With EAM (force field), we obtain for trigonal Co2PtNi3 intermetallic in P3m1, #156 an average volume per atom of 11.6 Å^3/atom. With PBEsol, we obtain for monoclinic cobalt zinc tin germanide (Co2Zn2SnGe) in Cm, #8 (2 + 2 superlattice) an enthalpy of formation of -0.10 eV atom⁻¹.